When Zr substituting for Nb (site 4 of 4) in Ta2Nb4AsP5 (Imm2) (12.5% Zr) is calculated with r2SCAN (remark: doubtful), the net μ_spin per cell is 0.001 μ_B and the maximum local spin moment is 0.000 μ_B.
We ran PBEsol on C_N in chromium nitride CrN (I4/mmm) (site fraction 1/16) and found that its net μ_spin per cell is 2.27 μ_B and its maximum local spin moment is 2.162 μ_B.
We ran HSE06 on N_O (1-fold site) in vanadium molybdenum oxide VMoO5 (P4/n) (10% N doping) and found that its net μ_spin per cell is 1 μ_B and its maximum local spin moment is 0.984 μ_B.
We ran PBE on Ta_Sn in SnSiO4 (I41/amd) (25% Ta doping) (remark: doubtful) and found that its net μ_spin per cell is 0.256 μ_B and its maximum local spin moment is 0.043 μ_B.
When N substituting for O (next to 2 Cr and 2 Mn) in Mn2CrO4 (C2/c) (1 in 16) is calculated with LDA, the net μ_spin per cell is 7 μ_B and the maximum local spin moment is 4.546 μ_B.
When Bi_Se (site 3 of 5) in W4Se5Te3 (P3m1) (site fraction 1/15) is calculated with LDA (remark: doubtful), the net μ_spin per cell is 0.496 μ_B and the maximum local spin moment is 0.126 μ_B.
When V_Si^× in GeSiO4 (Cmmm) (24 atoms/cell) is calculated with PBEsol (remark: doubtful: the moment doesn't fit the electron count, so bands are partly filled on this k-mesh), the net μ_spin per cell is 3.656 μ_B and the maximum local spin moment is 0.418 μ_B.
We ran PBE+U on V_Cl^× (site 4 of 6) in lithium copper chloride Li5CuCl6 (P3m1) (36 atoms/cell) and found that its net μ_spin per cell is 1.001 μ_B and its maximum local spin moment is 0.133 μ_B.
When V_Ga^× (site 2 of 3) in Al5Ga3P4Sb4 (R3m) (48 atoms/cell) is calculated with PBE+D3(BJ) (remark: doubtful), the net μ_spin per cell is 0.002 μ_B and the maximum local spin moment is 0.001 μ_B.
When S substituting for N (site 2 of 4) in α-Si3N4 (P31c) (1 in 16) is calculated with PBE+D3 (remark: doubtful: the moment doesn't fit the electron count, so bands are partly filled on this k-mesh), the net μ_spin per cell is 0.899 μ_B and the maximum local spin moment is 0.040 μ_B.
We ran PBEsol on V_Al^× (site 2 of 2) in indium gallium aluminum oxide InGaAl2O6 (R3) (40 atoms/cell) and found that its net μ_spin per cell is 3 μ_B and its maximum local spin moment is 0.344 μ_B.
When a neutral O vacancy (site 1 of 5) in Mn2SnMoO7 (Cm) (33-atom cell) is calculated with LDA, the net μ_spin per cell is 28 μ_B and the maximum local spin moment is 4.040 μ_B.
When V_Mg^× (site 2 of 6) in Mg6S3SeTe2 (Pmm2) (24 atoms/cell) is calculated with PBEsol+D3(BJ) (remark: doubtful: the moment doesn't fit the electron count, so bands are partly filled on this k-mesh), the net μ_spin per cell is 0.816 μ_B and the maximum local spin moment is 0.241 μ_B.
We ran r2SCAN+rVV10 on V_Zn^× in ZnSiO3 (C2/m) (30 atoms/cell) and found that its net μ_spin per cell is 2 μ_B and its maximum local spin moment is 0.300 μ_B.
When F_O (next to 3 Gd and 1 La) in GdLaO2S (P3m1) (16.7% F doping) is calculated with PBE, the net μ_spin per cell is 20 μ_B and the maximum local spin moment is 6.623 μ_B.
When P substituting for S in Mg2SSe (I-4m2) (1 in 8) is calculated with PBE (remark: doubtful), the net μ_spin per cell is 1.005 μ_B.